DFT results

Pt3V (Pm-3m), +2% uniaxial strain along [111], other dimensions held; hybrid DFT (HSE06) (remark: doubtful); net magnetic moment: 0.32 μB per atom [experimental value: unstrained Pt3V (Cu3Au type, Pm-3m): saturation moment per atom = 0.0253 μB (atomically ordered)]
Al2Fe7 (P-3m1), +2.4% biaxial strain in the (0001) plane; hybrid DFT (HSE06); net magnetic moment: 2.17 μB per atom